First-principles data

Compound; Symmetry; Case; Functional; Remark; Result; measured
(0001)-oriented ε-Fe₃Ge surface; -; -; r2SCAN; -; γ_surf 1.64 J m-2; -
Mn₃Co₄Al; Im3̄m, No. 229; -; r2SCAN; -; average energy of a set of vacancies 2.19 eV; -
PrBi₇Zr₆O₂₄; P1, No. 1; -; HSE06; without spin-orbit coupling; "n-type Fermi surface complexity factor N_v*K* from HSE06 1.2; minimum eigenvalue of the electron effective mass tensor at the HSE06 level 0.46 m_e; largest principal electron effective mass (HSE06) 3.65 m_e; minimum vertical separation between the two lowest conduction bands near the CBM (HSE06) 0.37 eV; assured HSE06 conduction-band complexity factor 1.2; assured electron DOS mass m_de calculated with the HSE06 hybrid functional 0.74 m_e"; -
YCoGa; Pnma, No. 62; -; PBEsol; -; incompressibility 107 GPa; -
Ca₂Zn₅Ge; Cmcm, No. 63; -; r2SCAN+rVV10; -; formation enthalpy -0.36 eV atom⁻¹; -
AgGa15Se40; P1; -; r2SCAN+rVV10; -; "density 4.99 g/cm3; decomposition energy ΔE_d (compound minus competing phases) 41 meV/atom; cohesive energy per atom 3.23 eV atom⁻¹"; -
Bi₂(SO₄)₃; C2/c, No. 15; -; r2SCAN; -; formation enthalpy -1.47 eV atom⁻¹; Bi2(SO4)3 (phase not stated): formation enthalpy -2544.3 kJ/mol (298 K)
(0001)-oriented MgTi₃Ni₄ surface; R3̄m, No. 166; -; RPBE; -; "E_ad of H using RPBE -0.35 eV; E_ad of N using RPBE -1.39 eV; difference in energy of adsorption (H minus N) at the GGA-RPBE level 1.03 eV"; -
(101̄2)-oriented MgHf₂N₃ surface; P3̄m1, No. 164; -; r2SCAN; -; workfunction 2.11 eV; -
RbLaW₂O₈; C2/m, No. 12; -; r2SCAN+rVV10; -; "energy of the next band above the CBM at the same k-point, relative to the CBM 0.19 eV; closest approach in energy of the top valence band to the next lower band around the VBM 0.04 eV; smallest principal effective mass of holes 2.59 m_e; hole effective mass in the heaviest direction 23.67 m_e; magnitude of the exchange splitting of the valence band edge 0.00 eV; energy separation between the highest and second-highest valence bands at the VBM k-point 0.20 eV"; -
Ca₃PdCu; P2₁/m, No. 11; -; r2SCAN+rVV10; -; "density 3.78 g/cm3; decomposition energy ΔE_d (compound minus competing phases) 24 meV/atom; cohesive energy per atom 3.37 eV atom⁻¹; D(E_F) 0.44 per eV per atom"; -
Hf₄CN₃; R3̄m, No. 166; -; r2SCAN-L; -; calculated electronic band gap 0.00 eV; -
Ti₅Si₄; P4₁2₁2, No. 92; zirconium dissolved at low concentration; r2SCAN; -; "solution energy of Zr -1.57 eV; zirconium solution energy E_sol at saturation 0.08 eV; relaxation volume of the Zr solute 5.2 Å^3"; -
Bi2CuO4; P4/ncc; (001) surface; r2SCAN; -; r2SCAN E_ad(H₂O) -0.52 eV; -
MoNCl₃; P1̄, No. 2; -; r2SCAN; -; "G 4 GPa; Young's modulus 11 GPa"; -
SrAl₄; I4/mmm, No. 139; -; r2SCAN; -; average energy of a set of vacancies 1.17 eV; -